Crystal & Space group & Case & Method & Remark & Result \\
\hline
In-Ga-Zn oxide (amorphous, 5:1:6 metal atomic ratio) & - & O atom (bonded to 2 In and 2 Zn; 2.92 Å from the defect) at interstitial H (charge -1; as a hydroxyl; nearest metals Zn at 2.3 Å, Zn at 2.3 Å, Zn at 2.5 Å, In at 2.6 Å and Ga at 2.7 Å) & LAK on r²SCAN geometries & such values missed their lab check; a learned potential made the glass; it may ionize in a larger cell; metals trap two of the electrons, and in HSE06 such forms are almost never as stable as charge +1; includes a lasting rearrangement of the glass; the sign means little, as η is near 1 & ¹⁷O quadrupole coupling C_Q (eQV_zz/h) -3.96 MHz \\
one Ga atom on substrate-free monolayer 1H-WSe₂ with a W-centred vacancy complex that includes all six Se neighbours, three from each face & - & - & r²SCAN+rVV10 & not checked against measurements; the empty opening is metastable; the atom falls into the opening, which then holds it; leaving the opening costs more & ΔE‡ for passage through the sheet, relative to the landing site 0.00 eV \\
aluminum nitride (AlN) & P6₃mc, no. 186 & ordered alloy with Sb substituting for 1 of 8 N atoms, hexagonal wurtzite, P3m1-symmetric Al₈N₇Sb cell with no net charge, stretched along [0001], free of lateral and shear stress & HSE06 on r²SCAN geometries & on a coarse k-mesh that may miss the band edges & HOMO–LUMO gap at the maximum r2SCAN stress (zero if the dopant introduces carriers) 1.02 eV \\
amorphous GaZnO_x (Ga/Zn = 1/1) & - & O atom (neighbours Ga at 1.87 Å (which has 4 O), Ga at 1.88 Å (4 O), Zn at 2.00 Å (3 O); 3.35 Å from the defect) at an O vacancy holding one H (charge 0; as H on metal; the missing O was bonded to 2 Ga and 1 Zn; nearest metals Ga at 1.8 Å, Zn at 2.0 Å, Ga at 2.9 Å, Zn at 3.0 Å and Zn at 3.1 Å) & LAK on r²SCAN geometries & a learned potential made the glass; this form is never the stable one in HSE06 & s contribution to the local spin moment in the PAW sphere 0.007 electrons; p-electron spin moment of the atom within its PAW sphere 0.052 electrons \\
180° wall with an (010) wall plane in the polar o-phase (Pca2_1) of ZrO₂ & - & with the tetragonal pattern reversed and the polar layers in register, which is locally Pbca, strained across the polar axis by 0% along a and +3% along b & LDA on r²SCAN+rVV10 geometries & not checked against measurements & areal energy density of the domain wall -3.3 mJ/m²; barrier for the whole wall to move one step, with oxygen staying in its cation tetrahedron 443.9 mJ/m² \\
free pair of neutral iron and krypton atoms & - & zero of energy at infinitely separated atoms, lowest electronic state obtained & scalar-relativistic Hartree-Fock & not checked against measurements & interatomic potential energy U(r) at r = 0.6 Å 866.8 eV; interatomic potential energy U(r) at r = 0.7 Å 511.8 eV; interatomic potential energy U(r) at r = 0.8 Å 307.8 eV; interatomic potential energy U(r) at r = 0.9 Å 188.2 eV; interatomic potential energy U(r) at r = 1 Å 121.0 eV; interatomic potential energy U(r) at r = 1.1 Å 79.19 eV \\
amorphous SiO₂ with 4.1 OH/nm² & - & reaction [C2H3O2]* + Mo(C6H6)2 → [C2H3O2]Mo(C6H6)* + C6H6 at a full inhibitor layer of acetic acid (bound by AcOH + OH* → C2H3O2* + H2O; 3.4 per nm²), less one molecule per cell,, 1.45 nm² surface unit cell & optB88-vdW//r²SCAN+rVV10 & not checked against measurements; a structure isn't fully relaxed; from a constrained structure, not a true saddle; one patch of a glass that a learned potential made; the slab has a lower form & apparent activation energy relative to the separated reactants 0.80 eV \\
gaseous Ru(CO)(PH3)⁻ & - & doublet, anion of: carbonyl(phosphine)ruthenium & ωB97X-D3(BJ) & - & zero-point energy 0.919 eV; ω_min (harmonic) 59 cm^-1; highest harmonic frequency ω_max 2395 cm^-1 \\
wurtzite AlN with Mg on 25% of the cation sites and Hf on 25% of the cation sites & - & stress-free, one quasi-random Al24Mg12Hf12N48 cell & DFT-LDA & - & piezoelectrically stiffened longitudinal sound velocity along the c axis 6.48 km s⁻¹ \\
the reaction Ru(C2H5)(Cp)* → Ru(Cp)* + C2H5* on Ru(0001) & - & - & r²SCAN+rVV10//rev-vdW-DF2 & this method puts whole depositions too far uphill & energy change of the surface reaction, each species adsorbed on its own -0.59 eV \\
OH-covered monoclinic HfO₂(-111) (2.3 terminal OH nm⁻², 2.3 bridging OH nm⁻²) & - & band of the antisymmetric Hf-O stretch of O bonded to three Hf (mixed with the skeletal bend at Hf bonded to Cl and six O; one mode per cell) at the reacting site before the step O-H* + O-HfCl3* → (O)2HfCl2* + HCl (earlier: HfCl4 binds at O-H and loses Cl as HCl), 1.3 nm² supercell & r²SCAN+rVV10 & such values missed their lab check in r2SCAN+rVV10 & harmonic vibrational frequency 668 cm^-1; harmonic frequency with H replaced by D 681 cm^-1 \\
Ti-alloyed polar Pca2₁ ZrO₂ with Ti on 6.25% of cation sites & - & (001)-oriented film, ε = -2% (biaxial), one Zr₃₀Ti₂O₆₄ special quasirandom structure, monodomain, x1 along the long cell axis, x3 along P referenced to fluorite & GGA-PBEsol & not checked against measurements & e33 -0.91 C/m²; e31 -1.09 C/m²; e32 -2.06 C/m²; e15 -0.13 C/m²; e24 0.96 C/m² \\
porous organosilicate glass (SiCOH) with a CH3:Si ratio of 2:3 (Si₂₇C₁₈O₄₅H₅₄ model) & - & one NH3 molecule, at one supercell's bottleneck, with a closest H–O contact of 2.36 Å and its centre 2.69 Å from the nearest atom of the empty host & rev-vdW-DF2 on r²SCAN+rVV10 geometries & not checked against measurements; the glass is a bond-switching model; the top is approximate, as no saddle converged & overall permeation barrier along the optimal minimum-energy path (MEP) through the glass, referenced to the isolated gas species -0.26 eV; migration barrier from the lowest-energy site to the highest saddle point on the most favorable path through the glass 0.12 eV \\
*CH₃C(N)N → *CH₃CN + *N on the Al/Co-terminated CoAl(110) facet & - & - & optB88-vdW//rev-vdW-DF2 & not checked against measurements & energy change of the surface reaction, each species adsorbed on its own -0.37 eV \\
bare Mo(110) & - & reaction [C6H6N]* + MoOCl4 → Cl* + [C6H6N]MoOCl3* at a full inhibitor layer of aniline (bound by aniline → C6H6N* + ½ H2; 2.6 per nm²), 1.54 nm² cell & r²SCAN+rVV10 & not checked against measurements & reaction energy with the products still adsorbed, referenced to the separated reactants -1.56 eV \\
anti-aligned HfS₂-on-ZrS₂ bilayer in the AbC AcB registry & - & site order bottom to top, uppercase = anion, coherently strained layers & rev-vdW-DF2 with spin-orbit coupling & not checked against measurements & valence band maximum at the Γ point with respect to the top-surface vacuum level -6.434 eV; wavefunction weight on layer 1 from the bottom at the valence band edge Ev 67 %; wavefunction weight on layer 2 from the bottom at the valence band edge Ev 33 %; conduction band minimum at M relative to the top vacuum level -5.453 eV; fraction of the CBM probability density in layer 1 from the bottom 99 %; fraction of the CBM probability density in layer 2 from the bottom 1 % \\